DFT results

compound; symmetry; system; method; remark; result
Ag2Ga2SSe3; C2; -; SG4; -; enthalpy of formation -0.41 eV per atom
BiCdTlCl6; No. 149; -; r2SCAN; -; "cell length a 6.976 Å; unit cell dimension c 6.903 Å; crystal density 4.215 g/cm^3; average distance from each atom to its closest neighbor 2.719 Å"
VGaO4; No. 63; -; r2SCAN; -; "cell length a 5.576 Å; b lattice parameter 8.193 Å; unit cell dimension c 6.017 Å; crystal density 4.462 g/cm^3; average distance from each atom to its closest neighbor 1.747 Å; avg. distance from Ga to its 6 NNs 1.984 Å"
Pd3Ni3Ge2Si; P-62m; -; r2SCAN; -; average DOS within approximately ±0.2 eV of the Fermi level 0.268 states/eV per atom
NbTa2MoB4; Amm2; -; PET-MAD-S 1.6 (machine-learned potential); without LO-TO splitting; top zone-centre optical mode 639 cm^-1
Au2RhBa; No. 166; -; LDA; -; V/N 24.0 A^3/atom
In3SbSe2; No. 71; pressure: 0.5 GPa; HSE06; without LO-TO splitting; top zone-centre optical mode 164 cm^-1
PbZnAs2; No. 122; pressure: 2 GPa; r2SCAN; -; "cell length a 5.882 Å; unit cell dimension c 11.92 Å; crystal density 6.802 g/cm^3; average distance from each atom to its closest neighbor 2.501 Å; mean Pb-site bond distance (CN = 4) 2.693 Å"
AlZr; No. 63; constrained to the ZrSi lattice; PBEsol; without LO-TO splitting; top zone-centre optical mode 472 cm^-1
Y3O; P6322; -; optB86b-vdW; -; average DOS within approximately ±0.2 eV of the Fermi level 1.292 states/eV per atom
BiAgSr; No. 109; pressure: 1 GPa; r2SCAN; without LO-TO splitting; top zone-centre optical mode 153 cm^-1
Cu2Na; No. 227; -; optB88-vdW; -; V/N 16.0 A^3/atom
InScLiCa; No. 216; -; optB88-vdW; -; "C44 38.65 GPa; Poisson's ratio (Voigt–Reuss–Hill average) 0.237; longitudinal sound velocity vl (polycrystalline) 4.680 km/s; S-wave velocity of the polycrystalline material 2.747 km/s; Debye temperature (elastic) 312.2 K"
SrRa2Br6; No. 189; -; r2SCAN; -; hole effective mass (harmonic mean over directions) 0.958 m₀
In2Al2AsSb3; No. 5; -; r2SCAN; -; "avg. distance from In to its 4 NNs 2.786 Å; avg. distance from Al to its 4 NNs 2.624 Å"
Mg4SSe2Te; R3m; -; HSE06; -; "computed minimum direct energy gap 2.341 eV; hole effective mass (harmonic mean over directions) 0.487 m₀"